{"compound": "F/Si(100)-(2×1) (two F per dimer, one on each atom)", "system": "one impact of a neutral 25 eV Ne atom, 0° incidence (along the normal), aimed 0.1 Å from the top Si atom, passing an F 1.5 Å above the top at 0.59 Å and an Si at the top at 0.10 Å, slab temperature 0 K, depths from the uppermost host atom, positive into the slab", "method": "r2SCAN molecular dynamics", "remark": "one trajectory, not a mean", "E_k(slab) after 32.2 fs [eV]": 15.30, "E_k(slab) after 48 fs [eV]": 17.00, "E_k(slab) after 81 fs [eV]": 11.81, "E_k(slab) after 97.9 fs [eV]": 10.49, "E_k(slab) after 119.4 fs [eV]": 7.10, "E_k(slab) after 158.4 fs [eV]": 5.21}
{"compound": "bare Ge(100), with buckled dimers (p(2×2))", "system": "one impact of a neutral 50 eV Ar atom, incident along the normal, on a line that passes 0.78 Å from Ge 3.0 Å below the top and 1.28 Å from Ge 4.4 Å below the top, slab at 0 K, depths below the host's highest atom, negative above it", "method": "r2SCAN molecular dynamics", "remark": "one trajectory, not a mean", "E_k(slab) after 26.7 fs [eV]": 0.96, "E_k(slab) after 30 fs [eV]": 5.74, "E_k(slab) after 89.8 fs [eV]": 28.30, "E_k(slab) after 218.1 fs [eV]": 9.57, "E_k(slab) after 419.1 fs [eV]": 8.58, "E_k(slab) after 608.1 fs [eV]": 8.98}
{"compound": "α-cristobalite SiO2 (101) with 4.9 Q3 silanols/nm², after 2.5 HCl/nm² was added", "system": "one impact of a neutral 25 eV Ar atom, incident along the normal, on a line that passes 1.64 Å from O 0.3 Å below the top and 1.97 Å from H at the top, slab at 0 K, depths below the host's highest atom, negative above it", "method": "r2SCAN molecular dynamics", "remark": "the total energy wasn't well conserved; one trajectory, not a mean", "E_k(slab) after 1.2 fs [eV]": 0.00, "E_k(slab) after 7.1 fs [eV]": 0.00, "E_k(slab) after 13 fs [eV]": 0.00, "E_k(slab) after 18.9 fs [eV]": 0.01, "E_k(slab) after 24.9 fs [eV]": 0.02, "E_k(slab) after 30.8 fs [eV]": 0.26}
{"compound": "bare W(100) surface", "system": "one impact of a neutral 25 eV He atom, normal incidence, impact parameters 1.18 and 1.79 Å to two top-layer W atoms, slab at 0 K, depth measured from the topmost host atom, positive inward", "method": "r2SCAN molecular dynamics", "remark": "one trajectory, not a mean", "E_k(slab) after 0.4 fs [eV]": 0.00, "E_k(slab) after 2.3 fs [eV]": 0.00, "E_k(slab) after 4.1 fs [eV]": 0.00, "E_k(slab) after 6 fs [eV]": 0.00, "E_k(slab) after 8 fs [eV]": 0.01, "E_k(slab) after 10.3 fs [eV]": 0.13}
{"compound": "rearranged form of amorphous Si3N4 with F and NH", "system": "one impact of a neutral 50 eV Ar atom, incident at 55° from the normal, on a line that passes 0.90 Å from H 0.7 Å above the top and 0.89 Å from N at the top, slab at 0 K, depths below the host's highest atom, negative above it", "method": "r2SCAN molecular dynamics", "remark": "one trajectory, not a mean; a learned potential made the glass", "E_k(slab) after 22.6 fs [eV]": 6.52, "E_k(slab) after 28.7 fs [eV]": 16.34, "E_k(slab) after 63.4 fs [eV]": 15.11, "E_k(slab) after 100.7 fs [eV]": 12.76, "E_k(slab) after 131.2 fs [eV]": 10.44, "E_k(slab) after 173.2 fs [eV]": 9.86}
{"compound": "bare Ru(0001)", "system": "one impact of a neutral 25 eV Ar atom, incident along the normal, on a line that passes 0.77 Å from Ru at the top and 1.30 Å from Ru 2.0 Å below the top, slab at 0 K, depths below the host's highest atom, negative above it", "method": "r2SCAN molecular dynamics", "remark": "one trajectory, not a mean", "E_k(slab) after 37.7 fs [eV]": 9.64, "E_k(slab) after 48.3 fs [eV]": 6.83, "E_k(slab) after 67 fs [eV]": 7.28, "E_k(slab) after 75.8 fs [eV]": 5.76, "E_k(slab) after 84.5 fs [eV]": 4.78, "E_k(slab) after 102 fs [eV]": 4.21}
{"compound": "fluorinated monoclinic HfO2(-111), with 18.3 F per nm²", "system": "one impact of a neutral 50 eV Xe atom, incident along the normal, aimed at a point 0.1 Å from the highest Hf atom, on a line that passes 0.54 Å from F 1.8 Å above the top and 0.10 Å from Hf at the top, slab at 0 K, depths below the host's highest atom, negative above it", "method": "r2SCAN molecular dynamics", "remark": "one trajectory, not a mean", "E_k(slab) after 346.9 fs [eV]": 15.43, "E_k(slab) after 512.1 fs [eV]": 11.02}